Calculated properties

## Hf2N2S (P63/mmc)
DFT-PBEsol results
mean electron effective mass: 0.44 m_e

## Pt2 S2 Se4 Ti1, sheet, +1% uniaxial strain along a shortest lattice vector
GFN1-xTB (tight binding) results
remark: doubtful
mean electron effective mass: 4.32 m_e

## In₅AlP₆ (indium aluminum phosphide) (Pm)
DFT-PBE results
mean electron effective mass: 0.07 m_e

## Hf₂ZrO₆ (hafnium zirconium oxide) (P3̄m1)
DFT-PBEsol results
mean electron effective mass: 0.89 m_e

## N2 O1 Ti1 Zr1 (Cc), -1% biaxial strain in the (001) plane
DFT-PBE results
remark: doubtful
mean electron effective mass: 1.25 m_e

## Ga3Al3P5As (Pmm2), -0.5% uniaxial strain along [100]
DFT-PBE results
remark: doubtful
mean electron effective mass: 0.19 m_e

## Ta2O5 (Cmmm), +1% biaxial strain in the (100) plane
DFT-PBE results
remark: doubtful
mean electron effective mass: 0.43 m_e

## MgLaYO₄ (magnesium lanthanum yttrium oxide) (I4mm)
MS2 results
mean electron effective mass: 0.53 m_e

## ordered YSc₀.₅Ga₀.₅N₂ (R3m)
DFT-r2SCAN results
mean electron effective mass: 0.33 m_e

## Ge2 Mg1 O5 Zr1 (P3m1), -0.75% biaxial strain in the (0001) plane
DFT-r2SCAN results
mean electron effective mass: 0.67 m_e

## LiInSnO₄ (lithium indium tin oxide) (Pmc2₁)
DFT-PBEsol results
mean electron effective mass: 0.27 m_e

## ordered PbZr₀.₅Ti₀.₅O₃ (Pmm2)
DFT (LDA) results
mean electron effective mass: 0.49 m_e